hybrid DFT (HSE06) gives Cu on Ti's site in anatase TiO2 [I41/amd] (charge -1, spin 1, about D2d symmetry, nucleus: Ti with 6 O at 1.90 to 2.01 Å, 3.01 Å from the atom with the most spin, mean of 4 alike) (remark: not checked against measurements) an e²qQ/h of ⁴⁷Ti of -6.77 MHz and a quadrupolar asymmetry parameter η_Q of 0.11.